formula  case  theory  remark  ¹¹⁵In nuclear quadrupole coupling constant [MHz]  asymmetry parameter of the electric-field-gradient (EFG) tensor  site spin magnetisation (Voronoi-cell integration) [electrons]  Ns↑ − Ns↓ in the atom's PAW sphere [electrons]  Nd↑ − Nd↓ in the atom's PAW sphere [electrons]
c-indium sesquioxide  missing indium atom paired with hafnium replacing indium (V_In–Hf_In), charge -1, spin 1/2, on the In site with 6 O at a mean 2.18 Å and the In site with 6 O at a mean 2.19 Å, about C1 symmetry, nucleus: In with 6 O at 2.14 to 2.20 Å, 4.5 Å from the atom with the most spin  HSE06  this charge is never the stable one  150  0.25  0.000  -0.001  0.001